Calculated properties

the reaction cyclo[CH(SiCl)CHCHCHCH]* → cyclo[CH(Si)CHCHCHCH]* + Cl* on Si-terminated C49-TiSi2(021) (axes a < c < b) by r2SCAN+rVV10//rev-vdW-DF2 (remark: the same calculation in rev-vdW-DF2 missed its lab check) → forward activation barrier from the adsorbed reactant 0.70 eV
gaseous VBr, name: vanadium monobromide by ωB97M-V//ωB97X-D3(BJ) (remark: not a one-electron transition, so may not be a spectrum's first strong band) → cation energy change on optimisation from the neutral molecule's geometry -0.08 eV
the gas-phase reaction Si(CH3)3(NHSi(CH3)3) + Si(OH)(NH2)3 → Si(CH3)3(OSi(NH2)3) + Si(CH3)3(NH2), second reactant: a molecular model of a silanol on nitride; surface modeled: silicon nitride by PW6B95-D3(BJ)//ωB97X-D3(BJ) (remark: not checked against measurements) → Δ‡H at 298 K (singlet PES, referenced to separated reactants) 83.2 kJ/mol
the gas-phase dissociation Mo(O)EtCl⁺ → MoEtCl + O⁺ by ωB97M-V//ωB97X-D3(BJ) (remark: not checked against measurements) → energy change on dissociation at 0 K 12.43 eV
nitrogen substituting for oxygen in amorphous InGaZnO4, O site with d(O–Ga) = 1.92 Å and d(O–Zn) = 1.94, 1.99, 2.06 Å in the defect-free cell by r²SCAN (remark: a learned potential made the glass; not checked against measurements, and a related check on crystals missed; the RPA puts such levels lower in energy; one site in one model) → (+/-) transition level below the conduction band 1.04 eV
rutile TiO2 [P4_2/mnm, tetragonal], zinc interstitial by HSE06 (remark: a lower state may be missing; the host's gap is unsure; this method missed its lab check) → (2+/+) double donor level above the valence band 3.25 eV, (2+/+) double donor level below the conduction band 0.15 eV
bcc Mo(110) / 7 atomic planes of Ta-terminated WC-type TaN(0001) / bcc Mo(110) junction, bottom-to-top order, commensurate at 15:14:15 surface unit cells, ≤0.9% strain, close-packed directions aligned by GGA-PBEsol (remark: the same calculation in r2SCAN missed its lab check; an idealized interface) → work of adhesion Wad of the interface between TaN and the top Mo layer 5.92 J/m2
H-terminated Si(100)-(2×1), one H per dimer atom, with 5.1 HCl per nm² adsorbed, cell area 1.18 nm² by r2SCAN+rVV10 (remark: a rebuilt layer, which a real surface needn't reach; from a provisional projection) → average back-bond ICOHP to Si before surface modification (bonds that stay intact, surface Si that receives 1 added H) -5.46 eV, mean ICOHP of remaining silicon–silicon back bonds after the modification at surface Si attached to 1 added H -5.55 eV
dissociative (e,2e) reaction of gas-phase C2HF3 leading to neutral C2F3 and the H⁺ ion, parent molecule: trifluoroethylene by r2SCAN-D4//ωB97X-D3(BJ) → thermodynamic threshold energy at 0 K 18.39 eV
wz-AlN:Ga,Y with 4.17% Ga and 4.17% Y as percentages of all cation sites, zero stress, one Al44Ga2Y2N48 special quasirandom structure (SQS), single-domain by r2SCAN+rVV10 → frozen-ion piezoelectric stress coefficient e33 -0.47 C/m², e33, ionic part 2.02 C/m², elastic constant C33 without internal-strain relaxation 455 GPa
a-InGaZnO (In:Ga:Zn = 2:1:1), O atom (bonded to 1 In, 1 Ga and 1 Zn; 3.58 Å from the defect) at an O vacancy (charge 0; the missing O was bonded to 2 In and 2 Zn; nearest metals Zn at 1.6 Å, Zn at 1.9 Å, In at 2.1 Å, In at 2.5 Å and Ga at 3.4 Å) by HSE06 on r2SCAN geometries (remark: such values missed their lab check; a learned potential made the glass) → electric quadrupole coupling constant C_Q of the O-17 nucleus 5.56 MHz
cubic Laves phase HfW2, r2SCAN-optimized geometry by r²SCAN → ρ₀λ product (constant mean free path approximation) 16.1 ×10⁻¹⁶ Ω m²
clean cobalt (0001) surface, reaction [C6H17N2Si]* + HfCl4 → Cl* + [C6H17N2Si]HfCl3* at a full inhibitor layer of bis(dimethylamino)dimethylsilane (bound by SiMe2(NMe2)2 → SiC6H17N2* + ½ H2; 0.7 per nm²), A = 1.47 nm², P = 10 Pa by transition-state theory on optB88-vdW//r2SCAN+rVV10 (remark: not checked against measurements; from a constrained structure, not a true saddle; other bonds change too; the product can fall back, so it assumes a further step that takes 1 s; with estimated vibrations) → log10 of the net turnover frequency in s⁻¹ at 150 °C, neglecting competing reactions -7.7, log10 of the net turnover frequency in s⁻¹ at 250 °C, neglecting competing reactions -5.7, log10 of the net turnover frequency in s⁻¹ at 350 °C, neglecting competing reactions -4.6
aqueous cleavage of the Si-N bond of SiF3-NHSiH3 (a cluster model of silicon nitride) by NH2OH (by its O), plus 3 explicit H2O, etchant conc. 1 M, proceeding associatively by PBE0-D3(BJ)/SMD//B3LYP-D4 (remark: this method missed its lab check) → G_rel of the 4th TS (H transfer, 25 °C, zero at separated reactants) 12.5 kJ/mol, relative Gibbs energy of intermediate 4 (adduct, 25 °C, separated reactants taken as zero) -10.9 kJ/mol, Gibbs free energy of the fifth intermediate (adduct) relative to the separated reactants at 25 °C -35.2 kJ/mol, free-energy change at 25 °C on going from the separated reactants to the sixth transition state (cleavage of the Si-N bond) -14.0 kJ/mol, ΔG of the product complex vs. separated reactants (25 °C) -37.8 kJ/mol
hydrogen interstitial defect in amorphous In-Ga-Zn oxide of metal composition In:Ga:Zn = 2:1:2, sample #2 (161 atoms), Fermi level at the CBM, relative to ½H2 by HSE06 (remark: a learned potential made the glass; the activation energy is too high, to judge by measurements) → E_form,min + E_mig (long-range), charge +1 0.19 eV
α-Al2O3, hafnium substitutional on aluminum by r2SCAN with HSE06 band edges (remark: spin-orbit coupling matters here, and is left out; less sure for a partly filled d or f shell; a charge may not be stable; the host's gap may be too narrow; this method missed its lab check) → (-/2-) double acceptor level above the valence band 8.07 eV, (-/2-) double acceptor level below the conduction band 0.04 eV
the gas-phase abstraction ZrF4 + H → ZrF3 + HF by transition-state theory with Eckart tunneling on PW6B95-D3(BJ)//ωB97X-D3(BJ) (remark: not checked against measurements) → log10 of the high-pressure-limit rate constant (cm³ molecule⁻¹ s⁻¹) at 100 °C -22.6, log10 of the high-pressure-limit rate constant (cm³ molecule⁻¹ s⁻¹) at 200 °C -20.0, log10 of the high-pressure-limit rate constant (cm³ molecule⁻¹ s⁻¹) at 300 °C -18.2, log10 of the high-pressure-limit rate constant (cm³ molecule⁻¹ s⁻¹) at 400 °C -17.0
thermal ALD of NiSi on Ni/Si-terminated NiSi(111) from Ni(iPr-amd)2, then SiH2Cl2, doses: 10 Pa for 2 s then 100 Pa for 10 s, with 5 s purges, iPr-amd: N,N'-diisopropylacetamidinate by a mean-field microkinetic model on rev-vdW-DF2 (worse than guessing on published processes) (remark: this model missed its lab check; growth from the precursor alone may be false; the precursor already loosens a ligand as it lands; the model has no sink for the precursor's carbon, so any that stays limits growth; some by-products' volatility is assumed; no growth of NiSi, with solid C favoured; that may be false, as this functional puts deposition too far uphill; not yet steady) → net Ni deposition per ALD cycle at 100 °C 0.0061 atoms/nm², net Si deposition per ALD cycle at 100 °C 0.00 atoms/nm², net Ni deposition per ALD cycle at 400 °C 0.018 atoms/nm², net Si deposition per ALD cycle at 400 °C 0.035 atoms/nm²
clean molybdenum (110) surface, reaction SiH2(NEt2)2 → SiH(NEt2)2* + H* (SiH2(NEt2)2 = bis(diethylamino)silane) at a full inhibitor layer of aniline (bound by aniline → C6H6N* + ½ H2; 2.6 per nm²), supercell area of 1.54 nm² by rev-vdW-DF2//r2SCAN+rVV10 (remark: not checked against measurements) → TS energy relative to separated reactants 1.02 eV, ΔE‡ (from the adsorbed state) 1.70 eV
HCOOH* dissociation to HCOO* + H* on CH3C/Rh(111) with 4.0 CH3C species/nm², A = 1.01 nm² by rev-vdW-DF2 (remark: this method missed its lab check on clean surfaces' barriers; any barrier to entering the layer is left out) → ETS relative to the gas-phase reactant -0.50 eV
β-Si3N4(0001) with 6.0 NH2 and 6.0 NH per nm², reaction N-H* + GaMe3 → N-GaMe2* + CH4 (first ligand exchange), 1.50 nm² cell by r2SCAN+rVV10 → R(H-C) in the transition-state geometry, new bond 1.43 Å, R(Ga-N) in the transition-state geometry, new bond 2.00 Å, TS bond length of the N–H bond that is cleaved 1.34 Å, TS bond length of the Ga–C bond that is cleaved 2.26 Å, lower bound on the imaginary frequency of the transition state 1450 cm⁻¹
conversion of the ring substituent C(CH)(CH3) to C(C)(CH3) in adsorbed cyclo[C(C(CH)(CH3))CHCHC(CH2)CHCH] by O*, with formation of OH*, on Ru(0001) by rev-vdW-DF2 (remark: not checked against measurements) → ΔEr (each adsorbed species calculated separately) 0.38 eV
amorphous In-Ga-Zn oxide (In:Ga:Zn = 1:2:1), In atom (bonded to 6 O; to 5 O without the defect; 2.44 Å from the defect) at an O vacancy (charge 0; the missing O was bonded to 3 In and 1 Ga; nearest metals In at 1.3 Å, Ga at 2.0 Å, In at 2.4 Å, In at 2.5 Å and Zn at 3.1 Å) by r²SCAN (remark: such values missed their lab check, which had only other elements; a learned potential made the glass) → ¹¹⁵In quadrupolar coupling constant C_Q 241 MHz, ηQ 0.19
the reaction CH3C(CH)CH2* → CH3C(CH)CH* + H* on Al/Sc-terminated Al3Sc(111) by harmonic transition-state theory on optB88-vdW//rev-vdW-DF2 (remark: the same calculation in rev-vdW-DF2 missed its lab check on barriers) → log10 of the forward rate constant in s⁻¹ at 200 °C 9.3, log10 of the forward rate constant in s⁻¹ at 300 °C 10.0, log10 of the forward rate constant in s⁻¹ at 400 °C 10.5, lg(k_rev/s⁻¹) at 300 °C, site-normalised, unit coverages 4.8